Computed values

orthorhombic Hg5S2Se2Te [Imm2], sheared by +4.5% between the [010] and [100] axes
functional: GGA-PBEsol
ΔE vs. the undeformed cell: 1.370 meV atom⁻¹
shearing stress (τ): 0.349 GPa

orthorhombic tetratantalum hafnium pentacarbide [Immm], -1% uniaxial deformation along [001]
functional: MACE-MPA-0 (machine-learned potential)
ΔE vs. the undeformed cell: 1.931 meV atom⁻¹
uniaxial stress (tension positive): -5.465 GPa

orthorhombic Ni2GaSb [Pmn2_1], +2.4% isotropic strain within the (001) plane
functional: PET-MAD-S 1.6 (machine-learned potential)
ΔE vs. the undeformed cell: 4.941 meV atom⁻¹
average in-plane stress (σ_xx + σ_yy)/2 (tensile > 0): 1.927 GPa

zinc tungsten oxide, free-standing 2D crystal, isotropic in-plane strain of +2%
functional: GGA-PBEsol
ΔE vs. the undeformed cell: 6.105 meV atom⁻¹
mean normal membrane stress (tension positive): 3.201 N/m

orthorhombic zinc metasilicate [Ibam], +1.5% uniaxial deformation along [100]
functional: PET-OMat-S (machine-learned potential)
ΔE vs. the undeformed cell: 0.473 meV atom⁻¹
uniaxial stress (tension positive): 0.726 GPa

hexagonal ordered W0.25Mo0.75Se2 [P-6m2], +1% uniaxial deformation along [1-100]
functional: rev-vdW-DF2
ΔE vs. the undeformed cell: 1.060 meV atom⁻¹
uniaxial stress (tension positive): 1.599 GPa

rhombohedral ordered PbS0.8Se0.2 [R-3m], +1.6% uniaxial deformation along [1-100]
functional: GGA-PBE
ΔE vs. the undeformed cell: 1.294 meV atom⁻¹
uniaxial stress (tension positive): 0.967 GPa

orthorhombic calcium difluoride [Pmc2_1], sheared by +3.38% between the [100] and [010] axes
functional: r²SCAN
ΔE vs. the undeformed cell: 0.645 meV atom⁻¹
shearing stress (τ): 0.404 GPa

rhombohedral ordered Ge0.7Si0.3 [R3m], +1.6% biaxial (10-10) strain at constant perpendicular cell length
functional: PET-OMat-S (machine-learned potential)
ΔE vs. the undeformed cell: 5.777 meV atom⁻¹
average in-plane stress (σ_xx + σ_yy)/2 (tensile > 0): 2.433 GPa

InGaN2 [P-4m2], +3% uniaxial strain along [001]
functional: LDA
ΔE vs. the undeformed cell: 4.796 meV atom⁻¹
uniaxial stress (tension positive): 4.095 GPa

trigonal ZrSiC2 [P3m1], +3% strain along the [1-100] axis, no transverse cell relaxation
functional: PET-MAD-S 1.6 (machine-learned potential)
ΔE vs. the undeformed cell: 10.76 meV atom⁻¹
uniaxial stress (tension positive): 8.278 GPa

CuO, sheet, +2.4% uniaxial strain in its plane, at right angles to a shortest lattice vector, other dimensions held
functional: LDA
remark: doubtful
ΔE vs. the undeformed cell: 7.279 meV atom⁻¹

zinc-blende gallium(III) antimonide [F-43m], -1.5% isotropic strain within the (111) plane
functional: CHGNet 0.3.0+D3(BJ) (machine-learned potential)
ΔE vs. the undeformed cell: 0.429 meV atom⁻¹
average in-plane stress (σ_xx + σ_yy)/2 (tensile > 0): -0.340 GPa

Chevrel-phase LiMo6Se8, -4.5% isotropic strain within the (0001) plane
functional: PET-MAD-S 1.6 (machine-learned potential)
ΔE vs. the undeformed cell: 15.44 meV atom⁻¹
average in-plane stress (σ_xx + σ_yy)/2 (tensile > 0): -2.752 GPa

kappa-aluminum(III) oxide, +2% biaxial (001) strain at constant perpendicular cell length
functional: rigid-ion Morse (force field)
ΔE vs. the undeformed cell: 12.02 meV atom⁻¹
average in-plane stress (σ_xx + σ_yy)/2 (tensile > 0): 10.64 GPa

gamma-trisilicon tetranitride [Fd-3m], +1% isotropic strain within the (001) plane
functional: GFN1-xTB (tight binding)
ΔE vs. the undeformed cell: 2.843 meV atom⁻¹
average in-plane stress (σ_xx + σ_yy)/2 (tensile > 0): 4.955 GPa

orthorhombic NiGe [Pnma], -0.8% biaxial strain in the (100) plane
functional: GGA-PBEsol
remark: doubtful
ΔE vs. the undeformed cell: 1.288 meV atom⁻¹

tetragonal copper zinc tin selenide [I-42m], +1.6% isotropic strain within the (001) plane
functional: SevenNet-0 (machine-learned potential)
ΔE vs. the undeformed cell: 1.899 meV atom⁻¹
average in-plane stress (σ_xx + σ_yy)/2 (tensile > 0): 0.783 GPa

monoclinic ordered Cs0.5Rb0.5Ga3 [Cm], sheared by +5.4% between the [010] and [100] axes
functional: GGA-PBEsol
ΔE vs. the undeformed cell: 5.929 meV atom⁻¹
shearing stress (τ): 1.393 GPa

zinc-blende indium monophosphide [F-43m], +0.8% uniaxial deformation along [001]
functional: Vashishta (force field)
ΔE vs. the undeformed cell: 0.310 meV atom⁻¹
uniaxial stress (tension positive): 0.495 GPa

tetragonal Pb2RuTaO6 [P4/mmm], +1% uniaxial deformation along [001]
functional: MACE-MPA-0 (machine-learned potential)
ΔE vs. the undeformed cell: 0.707 meV atom⁻¹
uniaxial stress (tension positive): 1.667 GPa

BaSrTi2O6 [R3m], +2% biaxial strain in the (0001) plane, other dimensions held
functional: rigid-ion Morse (force field)
remark: doubtful
ΔE vs. the undeformed cell: 12.28 meV atom⁻¹
average in-plane stress (σ_xx + σ_yy)/2 (tensile > 0): 7.506 GPa

zinc-blende carborundum, -1% uniaxial deformation along [001]
functional: GGA-PBEsol
ΔE vs. the undeformed cell: 1.014 meV atom⁻¹
uniaxial stress (tension positive): -3.060 GPa

tetragonal niobium monophosphide [I4_1md], -1.5% uniaxial deformation along [001]
functional: PET-MAD-S 1.6 (machine-learned potential)
ΔE vs. the undeformed cell: 2.007 meV atom⁻¹
uniaxial stress (tension positive): -2.699 GPa

spinel LiV2O4, -3% uniaxial deformation along [001]
functional: CHGNet 0.3.0 (machine-learned potential)
ΔE vs. the undeformed cell: -0.128 meV atom⁻¹
uniaxial stress (tension positive): -0.539 GPa

half-Heusler TiPtSn, +3% isotropic strain within the (001) plane
functional: r²SCAN
ΔE vs. the undeformed cell: 21.47 meV atom⁻¹
average in-plane stress (σ_xx + σ_yy)/2 (tensile > 0): 5.969 GPa

tetragonal tungstia [P-42_1m], +1.5% isotropic strain within the (001) plane
functional: GGA-PBE
ΔE vs. the undeformed cell: 2.620 meV atom⁻¹
average in-plane stress (σ_xx + σ_yy)/2 (tensile > 0): 1.692 GPa

Cu3Te2 [P4mm], +4.5% biaxial strain in the (001) plane
functional: PET-OMat-S (machine-learned potential)
ΔE vs. the undeformed cell: 19.25 meV atom⁻¹
average in-plane stress (σ_xx + σ_yy)/2 (tensile > 0): 3.288 GPa

tetragonal lithium metaborate [I-42d], -1.5% strain along the [001] axis, no transverse cell relaxation
functional: GGA-PBEsol
ΔE vs. the undeformed cell: 1.432 meV atom⁻¹
uniaxial stress (tension positive): -3.445 GPa

SnSi3C2Ge2 [Cm], -1% uniaxial strain along [001]
functional: SevenNet-l3i5 (machine-learned potential)
remark: doubtful: it relaxed to a cell whose proportions differ from the given one's by over 8%
ΔE vs. the undeformed cell: 0.662 meV atom⁻¹
uniaxial stress (tension positive): -1.254 GPa

BiSbIBr5, sheet, +1.5% biaxial strain in its plane
functional: PET-OMat-S (machine-learned potential)
ΔE vs. the undeformed cell: 1.324 meV atom⁻¹
mean normal membrane stress (tension positive): 0.236 N/m

PtNiSi2 [Pmn21], +4.5% biaxial strain in the (010) plane
functional: MACE-MPA-0 (machine-learned potential)
ΔE vs. the undeformed cell: 34.50 meV atom⁻¹
average in-plane stress (σ_xx + σ_yy)/2 (tensile > 0): 8.289 GPa